| formula | space group | system | method | result |
|---|---|---|---|---|
| LaCuZr2O6 | P4/mmm | - | PBE | wavenumber of the lowest-lying optical phonon at the Brillouin zone centre (negative if imaginary) -147.3 cm-1 |
| titanium orthosilicate (TiSiO4) | #65 | biaxially strained by -3% in the (001) plane | rigid-ion Morse (force field) | wavenumber of the lowest-lying optical phonon at the Brillouin zone centre (negative if imaginary) -123.8 cm-1 |
| Ag5Ti2F13 | C2/m | - | PET-MAD-S 1.6 (machine-learned potential) | wavenumber of the lowest-lying optical phonon at the Brillouin zone centre (negative if imaginary) 39.19 cm-1 |
| AlIn4P2Sb3 | #160 | - | PBE | wavenumber of the lowest-lying optical phonon at the Brillouin zone centre (negative if imaginary) 27.00 cm-1 |
| lead strontium titanium oxide PbSrTi2O6 | #225 | with the lattice vectors of BaSrTi2O6 | MACE-MPA-0+D3(BJ) (machine-learned potential) | wavenumber of the lowest-lying optical phonon at the Brillouin zone centre (negative if imaginary) -156.5 cm-1 |
| gallium aluminum phosphide Ga5AlP6 | #21 | biaxially strained by +2.4% in the (001) plane | r2SCAN | wavenumber of the lowest-lying optical phonon at the Brillouin zone centre (negative if imaginary) 102.9 cm-1; mean electronic dielectric constant ε_∞ 9.185; long-wavelength refractive index n_∞ averaged over polarisation directions 3.031 |
| hexagonal-diamond germanium | #194 | biaxially strained by +2.4% in the (10-10) plane | Tersoff (force field) | wavenumber of the lowest-lying optical phonon at the Brillouin zone centre (negative if imaginary) 110.5 cm-1 |
| CuInC2O6 | R-3 | - | PBEsol | wavenumber of the lowest-lying optical phonon at the Brillouin zone centre (negative if imaginary) 89.03 cm-1 |